compound	case	theory	remark	most negative segregation energy from an interstitial site in bulk NiAl (negative if segregation is favoured) [eV]
interstitial B at the Σ3 (111)[1-10] symmetric tilt grain boundary in CsCl-type NiAl	one solute atom per 0.57 nm²	RPBE	not checked against measurements	-1.24